Calculated properties

Formula  System  Theory  Result
4H-CSi  N at an interstitial site adjacent to a Ti-for-Si substitution, 4H polytype, charge +2, spin 1/2, on the quasi-cubic site of Si, about Cs symmetry, nucleus: C with 4 Si at 1.83 to 1.89 Å, 2.69 Å from the atom with the most spin, mean of 2 alike  PBEsol on HSE06 geometries  isotropic HFCC for ¹³C 10.2 MHz; dipolar ¹³C hyperfine coupling constant T (A∥ = a_iso + 2T) 2.16 MHz; net unpaired spin inside the atomic Voronoi polyhedron 0.018 electrons
diamond (C)  substitutional O adjacent to substitutional Ge, charge -1, spin 1/2, about C1 symmetry, nucleus: C with 4 C at 1.52 to 1.55 Å, 2.29 Å from the atom with the most spin  HSE06 hybrid DFT  isotropic HFCC for ¹³C 57.4 MHz; dipolar ¹³C hyperfine coupling constant T (A∥ = a_iso + 2T) 4.99 MHz; net unpaired spin inside the atomic Voronoi polyhedron 0.046 electrons; integrated s spin density inside the atomic PAW sphere 0.008 electrons; integrated p spin density inside the atomic PAW sphere 0.023 electrons